Calculated properties

When La2MgPdO6 (space group P21/c, monoclinic) is calculated with r2SCAN, the density is 6.79 g/cm3, the E_compound − E_competing phases is -71 meV/atom and the E_coh is 5.78 eV per atom.
We ran optB86b-vdW on ZrTe5 (space group Cmcm, orthorhombic) and found that its density is 6.03 g/cm3, its E_compound − E_competing phases is -6 meV/atom and its Fermi-level density of states is 0.06 per eV per atom. In experiments on it, the density is 6.079 g/cm³ (298 K, pycnometry).
We ran r2SCAN+D4 on Zr3Se (space group P42/n, tetragonal) and found that its density is 7.14 g/cm3, its E_compound − E_competing phases is 5 meV/atom and its Fermi-level density of states is 0.65 per eV per atom.
We ran r2SCAN on Zr3RhO (space group Cmcm, orthorhombic) and found that its density is 7.76 g/cm3, its E_compound − E_competing phases is -8 meV/atom, its E_coh is 6.62 eV per atom and its Fermi-level density of states is 0.46 per eV per atom.
When Sc2Ni2Zn (space group Immm, orthorhombic) is calculated with r2SCAN, the density is 5.79 g/cm3, the E_compound − E_competing phases is -19 meV/atom, the E_coh is 4.25 eV per atom and the Fermi-level density of states is 0.59 per eV per atom.
We ran r2SCAN+rVV10 on RbPSe3 (space group P3121, trigonal) and found that its density is 3.94 g/cm3, its E_compound − E_competing phases is -12 meV/atom and its E_coh is 3.14 eV per atom.
When HfSi2O6 (space group C2/c, monoclinic) is calculated with PBEsol, the density is 4.79 g/cm3 and the E_compound − E_competing phases is 52 meV/atom.
We ran r2SCAN on Fe8Ir (space group I4/mmm, tetragonal) and found that its density is 9.67 g/cm3, its E_compound − E_competing phases is 6 meV/atom, its E_coh is 5.02 eV per atom and its Fermi-level density of states is 0.67 per eV per atom.
When Mg2Ni3Zn (space group P63/mmc, hexagonal) is calculated with r2SCAN, the density is 5.99 g/cm3, the E_compound − E_competing phases is 1 meV/atom, the E_coh is 3.35 eV per atom and the Fermi-level density of states is 0.69 per eV per atom.
We ran r2SCAN+rVV10 on Na5AsS4Br2 (space group Amm2) and found that its density is 2.62 g/cm3, its E_compound − E_competing phases is 56 meV/atom and its E_coh is 3.16 eV per atom.
We ran r2SCAN+rVV10 on hawleyite (CdS) and found that its density is 4.79 g/cm3, its E_compound − E_competing phases is -393 meV/atom and its E_coh is 2.99 eV per atom. Experiment gives it a density of 4.82 g/cm³ (cubic). Experiment gives CdS (phase not stated) a cohesive energy of 128 kcal/mol, or 2.78 eV per atom (atomization energy per formula unit).
We ran r2SCAN on NiPd4Al (space group Cmmm, orthorhombic) and found that its density is 10.18 g/cm3, its E_compound − E_competing phases is 6 meV/atom, its E_coh is 4.55 eV per atom and its Fermi-level density of states is 0.51 per eV per atom.